Computed values

Calculations on P incorporated on the N sublattice next to Fe incorporated on the Ga sublattice in GaN (defect charge -1, total spin 2, approximate point group Cs) with HSE06 hybrid DFT yield a net spin magnetization summed over all Fe sites of 3.54 electrons, a net spin magnetization summed over all Ga sites of 0.10 electrons, a net spin magnetization summed over all N sites of 0.30 electrons and a net spin magnetization summed over all P sites of 0.06 electrons.
With PBEsol on HSE06 geometries, we obtain for Si incorporated on the Ga sublattice next to Fe incorporated on the Ga sublattice in monoclinic Ga₂O₃ (q = +1, S = 5/2, at the Ga site with 4 O neighbors (avg. 1.84 Å) and the Ga site with 6 O neighbors (avg. 2.00 Å), approximately Cs symmetry) a net spin magnetization summed over all Fe sites of 4.06 electrons, a net spin magnetization summed over all Ga sites of 0.06 electrons, a net spin magnetization summed over all O sites of 0.87 electrons and a net spin magnetization summed over all Si sites of 0.01 electrons.